Calculated properties

At the LDA level, Cu3AgGe2S4Se2 (P1) (remark: doubtful: the gap is so narrow that the bands may be inverted) shows an electron effective mass m* of 0.06 m0. At the rVV10 level, C₁₁H₁₃ClN₂O (P1̄) (remark: doubtful) shows an electron effective mass m* of 5.33 m0. According to r²SCAN, AcInOS₂ (P4/nmm) has an electron effective mass m* of 1.39 m0. According to MS0, C2As2F12N2Te4 (P21/c) (remark: doubtful) has an electron effective mass m* of 3.91 m0.